First-principles data

Calculations on an individual Ti adatom at the Hf(0001) B-step with triangular microfacets with r2SCAN+rVV10 (remark: this method missed its lab check on metal adatoms; functionals disagree on its spin; the slab's magnetism may be an artefact) yield an adatom binding energy at the foot of the step, relative to the free atom (negative if bound) of -4.648 eV.
With PBEsol, we obtain for an individual Mg adatom at the Ir(111) B-step with triangular microfacets (remark: the same calculation in r2SCAN+rVV10 missed its lab check on metal adatoms) an adatom binding energy at the foot of the step, relative to the free atom (negative if bound) of -3.573 eV.